{"compound": "zinc-blende GaAs", "space_group": "F-43m", "system": "Si on Ga's site next to a vacancy of Ga, charge 0, spin 1, about C1 symmetry, nucleus: As with 1 Si at 2.36 Å and 2 Ga at 2.46 to 2.48 Å, 3.9 Å from the atom with the most spin", "method": "r2SCAN on HSE06 geometries", "remark": "the ground state is unsure; rough, as it's sensitive to the k-mesh; the isotropic part lacks core polarization; in a test radical the isotropic part was over 25% off the all-electron value", "⁷⁵As isotropic hfcc [MHz]": 67.1, "b(⁷⁵As) (anisotropic hf term, A∥ = a + 2b) [MHz]": 9.41}